## MgBiAsO4 [Cm]
r2SCAN results
remark: doubtful
orientationally averaged effective hole mass (harmonic average): 3.418 m_e

## Ca10CuAg [I4/mmm], -2.4% biaxial strain in the (110) plane
r²SCAN+rVV10 results
density of electronic states g(E) within roughly 0.4 eV on either side of the Fermi level: 0.943 states/eV per atom
energy difference ΔE with respect to the unstrained lattice: 5.929 meV per atom
average of the two in-plane principal stresses (tension taken as positive): -1.170 GPa